DFT results

hexagonal Ca$_{2}$In$_{3}$Rh (#194), neutral indium interstitial, 36 atoms per supercell, pure elements as reference by PBEsol (remark: doubtful: a label or description may not fit the structure that was computed) => formation energy E$_{f}$ 1.70 eV
tetragonal InLa$_{2}$Rh$_{4}$Sn$_{3}$ (#115), neutral antisite indium on the tin sublattice (5-fold site), 30 atoms per supercell, pure elements as reference by r2SCAN => formation energy E$_{f}$ 0.57 eV